Simulation summary

| Compound | Symmetry | Method | Mean atomic volume [Å3/atom] |
|---|---|---|---|
| cubic Ti4Cu8In3Al | Pm-3m | DFT-r2SCAN | 14.5 |
| triclinic WSe5 | P1 | r²SCAN+rVV10 | 26.3 |
| rhombohedral Li6Cd2O2(O2)3 | R3m | r²SCAN+rVV10 | 9.7 |
| triclinic CrWF7 | P-1 | r²SCAN+U+rVV10 | 12.7 |